{"formula": "Pt7Al", "sg": "Fm-3m", "case": "+3% uniaxial strain along [111], other dimensions held", "xc": "LDA", "remark": "doubtful: the average over energy may be far from the value at the Fermi level itself, and can even change the other way", "electronic density of states near the Fermi level (within about 0.2 eV) [states/eV per atom]": 1.135}